Calculated properties

gas-phase reaction Sc(Me-amd)3 → Sc(CH3NC(CH3)NCH2)(Me-amd) + HMe-amd, HMe-amd: N,N'-dimethylacetamidine, Me-amd: N,N'-dimethylacetamidinate by ωB97M-V//PBE0-D3(BJ) (remark: not checked against measurements) -> ΔH_rxn at 298 K 298.7 kJ mol⁻¹
methylated amorphous SiO2 (a model of SiOCH), with 2.8 Si-CH3 and 1.4 OH per nm², reaction CH3O3S* + H2 → MeSO3H + H* at a full inhibitor layer of methanesulfonic acid (bound by MeSO3H + OH* → CH3SO3* + H2O; 0.7 per nm²), 1.45 nm² cell, gas at 10 Pa by transition-state theory on ωB97M-V//r2SCAN+rVV10 (remark: r2SCAN+rVV10 missed its lab check on layers' densities and losses; one patch of a glass that a learned potential made; the slab may have a lower form) -> common logarithm of the net per-site reaction rate in s⁻¹ at 150 °C, competition from other reactions ignored -20.4, common logarithm of the net per-site reaction rate in s⁻¹ at 250 °C, competition from other reactions ignored -16.1, common logarithm of the net per-site reaction rate in s⁻¹ at 350 °C, competition from other reactions ignored -13.2, common logarithm of the net per-site reaction rate in s⁻¹ at 450 °C, competition from other reactions ignored -11.1
ZnO (wurtzite), Mg content 50% of cation sites, (0001) film, εxx = εyy = -3%, single SQS cell (Zn24Mg24O48) by r2SCAN meta-GGA (remark: not checked against measurements) -> electromechanical coupling factor kt² 6.3 %
GaH2 + F channel of gas-phase GaH2F dissociation by PBE0-D3(BJ)//ωB97X-D3(BJ) (remark: not checked against measurements) -> bond dissociation energy at 0 K 5.51 eV
formation of cyclo[C(CH3)CH2CH2CHCHCH]* and H* from cyclo[C(CH3)CH2CH2CH2CHCH]* on the Mo(110) facet by harmonic transition-state theory on RPBE//rev-vdW-DF2 -> 200 °C forward rate constant, log10(k/s⁻¹) 10.6, 300 °C forward rate constant, log10(k/s⁻¹) 11.1, 400 °C forward rate constant, log10(k/s⁻¹) 11.4, 300 °C reverse rate constant per site at unit coverages, log10(k/s⁻¹) 5.6
Si(110)-H surface, reaction SnH4(g) + H* → SnH3* + H2(g) (exchange with a surface group; the molecule's Sn atom gives one of its own H atoms to the leaving group, and takes the surface's) at a surface Si atom, 1.25 nm² surface cell by ωB97M-V//r2SCAN+rVV10 with a CCSD(T) cluster correction (remark: not checked against measurements) -> Ea from the adsorbed state 2.10 eV, transition state energy with respect to the isolated reactants 1.88 eV, reverse barrier from the adsorbed products 2.38 eV, overall energy barrier including desorption (largest rise from any state to a later one) 2.10 eV
amorphous phase of In-Ga-Zn-O with 1:1:2 cation stoichiometry, In atom (bonded to 6 O; 3.69 Å from the defect) at an O vacancy holding two H (charge +2; as one H on metal and a hydroxyl; the missing O was bonded to 1 In, 1 Ga and 2 Zn; nearest metals In at 2.0 Å, Zn at 2.2 Å, Zn at 2.4 Å, Ga at 2.6 Å and Zn at 3.5 Å) by r2SCAN meta-GGA (remark: not checked against measurements; a learned potential made the glass; includes a lasting rearrangement of the glass; without the cell's charged background, about 0.2 eV higher per unit of positive charge; with the core hole its sign may differ) -> initial-state In 1s core-level binding energy shift relative to the In average in the defect-free film 0.10 eV, initial-state contribution to the In 1s binding energy shift, referenced to the same atom with no defect present -0.03 eV
gaseous InBr2I, name: dibromoiodoindium by binary-encounter-Bethe (BEB) theory on Hartree-Fock orbitals with an ωB97M-V threshold (remark: not checked against measurements) -> Maxwell-averaged electron ionisation rate coefficient ⟨σv⟩ at Te = 2 eV 5.2e-16 m³/s, Maxwell-averaged electron ionisation rate coefficient ⟨σv⟩ at Te = 3 eV 4.4e-15 m³/s, Maxwell-averaged electron ionisation rate coefficient ⟨σv⟩ at Te = 5 eV 2.8e-14 m³/s, Maxwell-averaged electron ionisation rate coefficient ⟨σv⟩ at Te = 10 eV 1.3e-13 m³/s
substrate-free HfO2 film 5 cation layers thick, cut parallel to the (101) plane of the tetragonal P42/nmc crystal, indices referred to a 3.6 × 3.6 × 5.2 Å cell, in-plane lattice parameters optimized, as-cut areas used, clean surfaces by r2SCAN+rVV10 (remark: not checked against measurements) -> polymorph energy of the bulk from which the slab was cut, measured from the monoclinic (P21/c) bulk 127.8 meV per cation
cubic indium oxide, Ge_In–N_O, defect charge 0, C1 point symmetry by HSE06 at r2SCAN's lattice -> d(N–Ge) at the defect 1.920 Å
the reaction N2H4* → NH2NH* + H* on Ir(211) by harmonic transition-state theory on r2SCAN+rVV10//rev-vdW-DF2 (remark: the same calculation in rev-vdW-DF2 missed its lab check on barriers) -> 200 °C forward rate constant, log10(k/s⁻¹) 7.4, 300 °C forward rate constant, log10(k/s⁻¹) 8.3, 400 °C forward rate constant, log10(k/s⁻¹) 9.0, 300 °C reverse rate constant per site at unit coverages, log10(k/s⁻¹) 2.2, log10 of the reactive sticking coefficient at 300 °C 0.0
post-reactive complex for RhF6 + AlCl3 → RhClF5 + AlCl2F (ligand exchange, gas phase), quartet state by ωB97X-D3(BJ) -> separation of the aluminum and fluorine atoms between which the reaction forms a bond 1.64 Å, aluminum-fluorine bond order from Mayer analysis for the bond that the reaction forms 1.17
adsorbed BHI2 on Cu(111) by detailed balance with unit sticking on optB88-vdW//rev-vdW-DF2 (remark: the same calculation in rev-vdW-DF2 missed its lab check on binding energies; some starts fell apart, so it may be short-lived) -> log10 of the desorption rate constant in s⁻¹ at 200 °C 9.8, log10 of the desorption rate constant in s⁻¹ at 300 °C 10.9, log10 of the desorption rate constant in s⁻¹ at 400 °C 11.6
an isolated pair of neutral Se and Cd atoms, lowest electronic state found, relative to the separate atoms by scalar-relativistic LDA (remark: not checked against measurements) -> pair potential V(r) at r = 0.3 Å 9867.3 eV, pair potential V(r) at r = 0.35 Å 6645.5 eV, pair potential V(r) at r = 0.4 Å 4700.6 eV, pair potential V(r) at r = 0.45 Å 3328.1 eV, pair potential V(r) at r = 0.5 Å 2374.9 eV, pair potential V(r) at r = 0.6 Å 1312.4 eV
aqueous wet-etch step in which HF breaks the Si-Br bond of SiH2(SiH3)-Br (a cluster model for silicon previously etched with a halogen), microsolvated by 3 extra waters, 1 mol/L etchant, associative route by PBE0-D3(BJ)/SMD//B3LYP-D4 (remark: this method missed its lab check) -> relative Gibbs energy of the pre-reactive complex (25 °C, separated reactants as zero) 31.7 kJ mol⁻¹, free energy of the adduct intermediate relative to the isolated reactants at 25 °C 4.0 kJ mol⁻¹, Gibbs free energy change from the separated reactants to the product complex at 25 °C -15.5 kJ mol⁻¹
amorphous phase of In-Ga-Zn-O with 1:3:6 cation stoichiometry, Zn atom (bonded to 5 O at 1.98 to 2.35 Å), no defects, quench #3 by r2SCAN with semicore states (remark: such values missed their lab check; a learned potential made the glass) -> ⁶⁷Zn quadrupolar coupling constant C_Q 30.4 MHz